| compound | case | functional | remark | total energy referenced to the monoclinic film [meV per formula unit] |
|---|---|---|---|---|
| gallium-doped Hf₀.₅Zr₀.₅O₂ in the polar Pca2_1 phase, Ga on 12.5% of cation sites with compensating V_O on 3.12% of O sites | in-plane cell vectors of the polar phase's (111) plane scaled by -2% biaxial strain, own orientation of lowest energy, one special quasi-random Hf₁₄Zr₁₄Ga₄O₆₂ cell | HSE06 on r2SCAN+rVV10 geometries | not checked against measurements; the monoclinic phase is strongly distorted; the best-oriented polar phase is strongly distorted | 31.6 |